Computed values

[AM05] CsRbKScH6 (space group F-43m): mean electron mass = 0.82 m_e
[HSE06] CsCl-type CsI, (110) facet, 9.6 Å film: calculated smallest direct gap = 4.310 eV; vs experimental value: bulk CsI (Pm-3m): band gap 6.1 eV (300 K, Tl-activated scintillator)
[PBEsol] LiAgCl2 (space group P4/mmm): lattice constant a = 3.777 Å, lattice constant c = 5.343 Å, density = 4.046 g/cm³, mean distance to the nearest neighbour = 2.671 Å, shortest distance between two atoms = 2.671 Å
[PW91] TiInO3 (space group R3c): density of states within about 0.4 eV of the Fermi level = 0.499 states/eV per atom, spin polarisation near the Fermi level = 49.84 %, largest spin moment on one atom = 0.462 μB
[PBEsol] RuAsP (space group Pmn2_1), (100) facet, 4.4 Å film: calculated band gap = 0.00 eV; vs experimental value: bulk RuAsP (phase not stated): optical gap 0.8 eV (298 K, approximate, sintered powder, diffuse reflectance)
[r2SCAN] RhCo3 (space group P-6m2), Pd substituting for Rh, 25% Pd: density of states within about 0.4 eV of the Fermi level = 0.813 states/eV per atom, spin polarisation near the Fermi level = -58.44 %, net spin moment of the cell = 23.72 μB, largest spin moment on one atom = 1.932 μB
[PBEsol] CdTe, (110) film, about 14 Å thick, with Se for the outermost Te: ionization energy = 5.36 eV
[rev-vdW-DF2] Ag3In (space group P-3m1), (10-10) surface, 7.8 Å film: calculated band gap = 0.00 eV
[PBEsol] Mg2Pb (space group P-3m1), Mg_i⁰ defect, 27-atom cell, Mg-rich (remark: doubtful): defect formation energy = 1.22 eV
[PBEsol] CsEuSi4 (space group Pmmm), Sn_Si defect (8-fold site), 1 in 16: lattice constant a = 3.918 Å, lattice constant b = 4.284 Å, lattice constant c = 9.630 Å, mean distance from the doped site to its 2 nearest neighbours = 2.556 Å, change in volume per atom = 2.036 %
[PBEsol] In2NP (space group P3m1), (11-20) facet, 7.6 Å film: electron affinity = 4.60 eV
[PBE] RuNiGeSi (space group P2_1/m): energy of formation = -0.40 eV/atom
[r2SCAN] AlBN2 (space group R3m), (11-20) facet, 5.7 Å film: electron affinity = 2.33 eV
[PBEsol] NiSi2 (space group Fm-3m), (111) surface, 15.6 Å film: mean distance to the nearest neighbour = 2.316 Å, distance between the film's outermost nuclei = 13.78 Å, shortest distance between two atoms = 2.293 Å
[PET-OMat-S (machine-learned potential)] MnFe3 (space group Cmmm), (010) facet, 3.9 Å film: surface energy = 2.49 J/m2
[LDA] rock-salt TiN (space group Fm-3m), (001) surface, 10.6 Å film: work function = 3.23 eV; vs experimental value: TiN (Fm-3m): work function 3.74 eV (approximate value)